DFT results

formula, case, functional, remark, "lg(r_net / s⁻¹) per site, competing pathways excluded, T = 150 °C", "lg(r_net / s⁻¹) per site, competing pathways excluded, T = 250 °C", "lg(r_net / s⁻¹) per site, competing pathways excluded, T = 350 °C", "lg(r_net / s⁻¹) per site, competing pathways excluded, T = 450 °C"
(101) surface of α-cristobalite SiO2 with 4.9 Si–H bonds per nm², "reaction Si-H* + SiMe3(NMe2) → Si-SiMe3* + HNMe2 (SiMe3(NMe2) = (dimethylamino)trimethylsilane), in-plane cell area 1.63 nm², pressure of the gas 10 Pa", transition-state theory on rev-vdW-DF2//r²SCAN+rVV10, this method missed its lab check on sticking probabilities; with estimated vibrations, -21.0, -17.5, -15.1, -13.4